Computed values

α-cristobalite SiO$_{2}$(101) with 4.9 Q3 silanols (single Si-OH) per nm², reaction O-Mg(EtCp)* + O3 → O-Mg(EtCpO3)* (oxidant's insertion; following O-H* + Mg(EtCp)2 → O-Mg(EtCp)* + EtCpH; the grafted Mg is bonded to one O and one OH of the surface), 1.63 nm² slab cell | transition-state theory on RPBE//r2SCAN+rVV10 (remark: not checked against measurements; one determinant describes ozone poorly) | log10(rate/s⁻¹) per free site from the gas at 1 Torr, 100 °C: -9.1 | log10(rate/s⁻¹) per free site from the gas at 1 Torr, 200 °C: -7.0 | log10(rate/s⁻¹) per free site from the gas at 1 Torr, 300 °C: -5.6 | log10(rate/s⁻¹) per free site from the gas at 1 Torr, 400 °C: -4.5
β-Ga$_{2}$O$_{3}$ (space group C2/m), Be–C complex ($\mathrm{Be_{Ga}}$–$\mathrm{C_{O}}$), charge +1, at a 4-fold site of Ga, 4-fold site of Ga and a 3-fold site of O, C1 symmetry, local vibrational mode: the 3rd highest of 3, shared by the defect's Be and C | PBEsol at r2SCAN's lattice (remark: its lab check passed, but had no case like this) | harmonic wavenumber ν̃: 995 1/cm
reaction CoCp(CO)2* → Co(cyclo[CCHCHCHCH])(CO)2* + H* on Si-terminated CoSi2(111) precovered with 8.1 Cl per nm², simulation cell of 1.49 nm² in the surface plane | harmonic transition-state theory on r2SCAN+rVV10//rev-vdW-DF2 (remark: the same calculation in rev-vdW-DF2 missed its lab check on clean surfaces' barriers; the surface itself rearranges; the layer rearranges into a higher form than its reference, and a lower one may exist; may be too fast, as any rise to the separated fragments isn't counted) | log10 of the forward rate constant in s⁻¹ at 200 °C: -13.6 | log10 of the forward rate constant in s⁻¹ at 300 °C: -9.2 | log10 of the forward rate constant in s⁻¹ at 400 °C: -6.2 | decadic logarithm of the reactive sticking coefficient at 300 °C in the absence of blocking by the layer: -21.6
conversion of adsorbed CH$_{3}$CH(CH$_{3}$)OH to adsorbed CH$_{3}$CH(CH$_{2}$)OH plus adsorbed hydrogen on Ru(0001) covered beforehand by 1.3 hfac per nm², 1.59 nm² cell, hfac: hexafluoroacetylacetonate | harmonic transition-state theory on optB88-vdW//rev-vdW-DF2 (remark: the same calculation in rev-vdW-DF2 missed its lab check on clean surfaces' barriers; may be too fast, as any rise to the separated fragments isn't counted) | log10 of the forward rate constant in s⁻¹ at 200 °C: 5.8 | log10 of the forward rate constant in s⁻¹ at 300 °C: 6.9 | log10 of the forward rate constant in s⁻¹ at 400 °C: 7.7
non-crystalline In–Ga–Zn oxide with [In]:[Ga]:[Zn] = 1:3:2, O atom (bonded to 1 In, 2 Ga and 1 Zn; 3.31 Å from the defect) at an O vacancy with one H 3.9 Å away (charge -1; as H on metal; the missing O was bonded to 2 Ga and 1 Zn; the metals nearest to the vacant site are Zn at 1.2 Å, Ga at 1.8 Å, Ga at 2.2 Å, Zn at 3.1 Å and Zn at 3.6 Å) | HSE06 on r2SCAN geometries (remark: such values missed their lab check; a learned potential made the glass; metals trap two of the electrons, and in HSE06 such forms are almost never as stable as charge +1; includes a lasting rearrangement of the glass) | C_Q (e²qQ/h) of ¹⁷O: 2.97 MHz
perovskite SrTiO3 with 6 Sn for Ti in 8 formula units, one quasi-random cell, stress-free, space group P21, pseudocubic axes a ≤ b ≤ c | DFT-LDA (remark: the same calculation in r2SCAN+rVV10 missed its lab check; omits the quantum motion that keeps real SrTiO3 non-polar) | fractional soft-mode contribution to ε$_{ion}$ along c: 0.20
c-BN, nitrogen vacancies, q = +1 | HSE06 (partly with r2SCAN force constants) + T-matrix (remark: not checked against measurements; the defect's scattering is probably a little low; a charged defect's resonance can depend on the cell's size; from a small supercell, whose images affect the defect strongly; a lower structure may have been missed; this charge state may not be the stable one) | lowest resonant phonon-scattering frequency, sharp or broad, from the scattering phase shifts: 12 THz
the reaction MoO2(acac)2* → MoO2(acac)* + acac* on Mo(110) precovered with 9.1 NH per nm², 1.75 nm² cell, acac: acetylacetonate | harmonic transition-state theory on optB88-vdW//rev-vdW-DF2 (remark: the same calculation in rev-vdW-DF2 missed its lab check on clean surfaces' barriers; the layer rearranges into a higher form than its reference, and a lower one may exist; the layer has a lower arrangement that the search missed; the barrier may be too high, as the path starts above the reactants' lowest state; only an estimate, as no saddle converged; may be too fast, as any rise to the separated fragments isn't counted) | log10 of the forward rate constant in s⁻¹ at 200 °C: -10.4 | log10 of the forward rate constant in s⁻¹ at 300 °C: -6.1 | log10 of the forward rate constant in s⁻¹ at 400 °C: -3.0